First-principles data

formula & space group & case & method & remark & result & measured \\
\hline
AlK$_{2}$F$_{6}$ & - & (10$\bar{1}$0)-oriented film, ≈10-Å-thick layer, indices in the ordered crystal's lattice basis & DFT (PBEsol) & - & a-axis lattice constant 4.599 Å; b lattice parameter 5.605 Å; mean nearest-neighbor separation 2.009 Å; geometric thickness (center to center of the outermost atoms) 7.784 Å & - \\
Mo2SSe2Te & - & O substituting for S in a sheet, 1 in 6 & DFT (PBEsol) & doubtful & electron affinity χ 3.95 eV & - \\
orthorhombic Y$_{3}$O$_{4}$Br & Cmcm & I$_\text{Br}$ center, with 25% iodine & DFT-LDA & - & theoretical widest band gap in the vicinity of the Fermi level 4.179 eV; theoretical occupied-unoccupied gap 4.179 eV & - \\
rhombohedral NiV$_{2}$TiSi$_{2}$ & R$\bar{3}$m & (11$\bar{2}$0) surface, 7.4 Å thick film & HSE06 hybrid DFT & - & theoretical band gap E$_{g}$ 0.00 eV & - \\
orthorhombic Ir$_{3}$Y$_{2}$LaMg$_{3}$ & Amm2 & - & HSE06 hybrid DFT & - & theoretical band gap E$_{g}$ 0.00 eV & - \\
CoAu2AgIn & P3m1 & Al substituting for Co, 1 in 6 & HSE06 hybrid DFT & doubtful & net spin magnetic moment per cell 10.03 μB & - \\
triclinic Mo$_{4}$Ta$_{2}$C$_{5}$ & P1 & - & r2SCAN meta-GGA & - & mean density of states in a window of roughly ±0.4 eV centred on E$_{F}$ 0.425 states/eV per atom; ΔE$_{mix}$ vs. C2/m Mo$_{6}$C$_{5}$ and C2/m Ta$_{6}$C$_{5}$ -14.27 meV/atom & - \\
orthorhombic MgBaSi & Pnma & (010) surface, 9.5 Å thick film & r2SCAN meta-GGA & - & surface energy 0.79 J/m² & - \\
orthorhombic indium(II) sulfide (InS) & Cmcm & - & HSE06+D3(BJ) & - & theoretical band gap E$_{g}$ 1.49 eV & InS (orthorhombic, Pnnm): band gap = 2.07 eV (4.2 K) \\
tetragonal Fe$_{5}$CrV & I4mm & - & DFT (PBEsol) & - & magnetic moment per atom 1.35 μB/atom & - \\
monoclinic Ba$_{2}$CP$_{2}$Br$_{2}$ & C2/m & - & DFT (PBEsol) & - & volume per atom 31.8 Å³/atom & - \\
TiIn2 & Cmmm & (100) surface, 6.3 Å film & DFT (PBEsol) & - & work function 4.18 eV & - \\
rhombohedral HgZrS$_{2}$ & R$\bar{3}$m & (11$\bar{2}$0) surface, 7.2 Å thick film & HSE06 hybrid DFT & - & theoretical band gap E$_{g}$ 1.27 eV & - \\
Cu2MoTe4 & I-4 & neutral Te vacancy, 35-atom cell & rVV10 & - & theoretical widest band gap in the vicinity of the Fermi level 0.320 eV; theoretical occupied-unoccupied gap 0.320 eV & - \\
tetragonal GaZnTi$_{2}$ & P4/mmm & Li$_\text{Ga}$ center, 1/8 substitution & r²SCAN+SOC & - & mean density of states in a window of roughly ±0.4 eV centred on E$_{F}$ 0.833 states/eV per atom & - \\
orthorhombic AgSr$_{4}$ & Fdd2 & (010) surface, 11.3 Å thick film & r2SCAN meta-GGA & - & mean nearest-neighbor separation 3.216 Å; extent of the slab's atomic coordinates along the surface normal 9.645 Å; minimum nearest-neighbour distance 3.113 Å & - \\
MnFeSi & P-62m & (10-10) surface, 21.8 Å film & DFT (PBEsol) & - & mean nearest-neighbor separation 2.333 Å; extent of the slab's atomic coordinates along the surface normal 20.49 Å; minimum nearest-neighbour distance 2.245 Å & - \\
tetragonal Ni$_{4}$Ti & I4/m & (110) surface, 4.0 Å thick film & WC & - & theoretical band gap E$_{g}$ 0.00 eV & - \\
Sr2RhCoSi2 & P-4m2 & neutral Sr vacancy, 24-atom cell & r²SCAN+rVV10 & - & mean density of states in a window of roughly ±0.4 eV centred on E$_{F}$ 0.527 states/eV per atom & - \\
trigonal AlInSbAs & P3m1 & (11$\bar{2}$0) surface, 4.3 Å thick film & HISS & - & theoretical band gap E$_{g}$ 2.48 eV & - \\
WNbS$_{2}$Te$_{2}$ & - & two-dimensional (2D) nanosheet & r2SCAN meta-GGA & doubtful & work function 5.07 eV & - \\
MgNi5P2 & Immm & (010) surface, 6.4 Å film & DFT (PBEsol) & - & work function 4.34 eV & - \\
trigonal Sn$_{3}$Ta$_{2}$S$_{2}$Se$_{8}$ & P3m1 & P$_\text{S}$ center (next to 3 Ta), 1/6 substitution & HSE03 & - & mean density of states in a window of roughly ±0.4 eV centred on E$_{F}$ 0.266 states/eV per atom & - \\
cubic IrPTe & P2$_{1}$3 & - & PET-OMAD-S (machine-learned potential) & - & longitudinal sound speed in the polycrystalline material 5.231 km/s; isotropic aggregate V$_{S}$ 3.031 km/s; Debye temperature from elastic constants 380.0 K & - \\